{"formula": "NbMo5PtAl", "sg": "Pmm2", "xc": "PET-MAD-S 1.6 (machine-learned potential)", "remark": "without LO-TO splitting", "highest phonon wavenumber at q = 0 (without LO–TO splitting) [1/cm]": 331}
{"formula": "Ba2Ag2Bi2Se5S", "sg": "Pm", "xc": "SCAN+rVV10", "remark": "doubtful: it includes the strain energy of another functional's geometry", "formation energy from the elements [eV/atom]": -0.96}
{"formula": "Ti2ZnGa", "sg": "I4/mmm", "case": "using the Ti2ZnSn cell parameters", "xc": "WC+SOC", "mean density of states in a window of roughly ±0.2 eV centred on E_F [states/eV per atom]": 1.041, "average Fermi velocity [10⁵ m/s]": 3.177}
{"formula": "Sc3InN4", "sg": "I4/mmm", "case": "at 4.5 gigapascals", "xc": "r2SCAN meta-GGA", "theoretical minimum vertical band gap [eV]": 1.088}
{"formula": "K2ZnSe2", "sg": "Ibam", "xc": "HSE06 hybrid DFT", "remark": "without LO-TO splitting", "highest phonon wavenumber at q = 0 (without LO–TO splitting) [1/cm]": 221}
{"formula": "CaCu2AgZn2", "sg": "P-3m1", "xc": "GGA-PBEsol", "B_0 [GPa]": 71}
{"formula": "Cs2HOCl", "sg": "P2_1/m", "case": "using the Rb2HOCl cell parameters", "xc": "GGA-PBEsol", "frequency of the lowest Γ-point optical mode (negative values denote imaginary frequencies) [1/cm]": 13.21, "average high-frequency dielectric constant": 2.991, "zero-frequency electronic refractive index (directional average)": 1.729}
{"formula": "4H-GaSe", "case": "[1-100] axis strained uniaxially by -1%", "xc": "rVV10", "remark": "without LO-TO splitting", "highest phonon wavenumber at q = 0 (without LO–TO splitting) [1/cm]": 289, "measured": "unstrained GaSe (ε, P-6m2): highest zone-centre phonon = 307.8 cm⁻¹ (298 K, A1' mode, Raman)"}
{"formula": "YRuRh2C", "sg": "P4/mmm", "xc": "GGA-PBEsol", "c33 [GPa]": 424.6, "c44 [GPa]": 108.7, "Poisson's ratio (Voigt–Reuss–Hill average)": 0.301, "longitudinal wave speed c_L in a polycrystal [km s⁻¹]": 6.142, "transverse sound velocity v_t of the polycrystalline aggregate [km s⁻¹]": 3.274, "θ_D from elastic constants [K]": 452.5}
{"formula": "Ni2PdIn", "sg": "P4/mmm", "xc": "GGA-PBEsol", "transverse sound velocity v_t of the polycrystalline aggregate [km s⁻¹]": 2.509, "θ_D from elastic constants [K]": 351.0}
{"formula": "Ti3PbB", "sg": "Pm-3m", "xc": "GGA-PBEsol", "V/N [Å^3/atom]": 15.9}
{"formula": "Ba6MgZnSe8", "sg": "R32", "xc": "MACE-MPA-0 (machine-learned potential)", "arithmetic mean of the Voigt and Reuss shear moduli [GPa]": 19.24, "Young's modulus E in the Hill approximation [GPa]": 48.80, "c11 [GPa]": 68.20, "c12 [GPa]": 23.68, "c13 [GPa]": 18.98, "c33 [GPa]": 57.78}
{"formula": "YCu4Ga2", "sg": "I4/mmm", "case": "using the YCu4Al2 cell parameters", "xc": "GGA-PBEsol", "theoretical band gap [eV]": 0.00}
{"formula": "Ga6AlAsSb6", "sg": "Imm2", "xc": "HISS+SOC", "V/N [Å^3/atom]": 27.5}
{"formula": "LiRhIn2", "sg": "Fm-3m", "xc": "HSE06 hybrid DFT", "frequency of the lowest Γ-point optical mode (negative values denote imaginary frequencies) [1/cm]": 139.3}
{"formula": "Li2CaMgBrCl5", "sg": "P1", "xc": "r2SCAN meta-GGA", "highest phonon frequency at q = 0 for the cell used in the calculation [1/cm]": 306.6, "formation energy referenced to the R3 phases of Li2CaMgCl6 and Li2CaMgBr6 [meV/atom]": 0.972}